Task: estimate the PBEsol+U result for ZnAl$_2$O$_4$ spinel (+2.4% biaxial strain in the (001) plane, other dimensions held).
Answer: effective mass of electrons 0.33 mₑ